Calculated properties

Q: What does transition-state theory on HSE06-D3(BJ)//r2SCAN+rVV10 with a CCSD(T) cluster correction give for the reaction SiH3* → SiH2* + H* (decomposition of an adsorbed fragment; the group's H moves to a surface C atom that is two bonds from its site) at two neighbouring top atoms (C-SiH3 and bare C) on otherwise hydrogen-covered diamond (111) surface (simulation box cross-sectional area: 0.88 nm2) (remark: r2SCAN+rVV10 missed its lab check on barriers)?
A: The lg(k/s⁻¹) for passage through the transition state at 700 °C is 9.8, the lg(k/s⁻¹) for passage through the transition state at 900 °C is 10.3 and the lg(k/s⁻¹) for passage through the transition state at 1100 °C is 10.7.

Task: estimate the r2SCAN on HSE06 geometries result for the Ir_Zr defect in monoclinic ZrO₂ (charge -2, spin 1/2, about C1 symmetry, nucleus: Zr with 7 O at 2.05 to 2.22 Å, 3.58 Å from the atom with the most spin) (remark: not checked against measurements; this charge is never the stable one).
Answer: quadrupolar coupling constant of ⁹¹Zr -20.1 MHz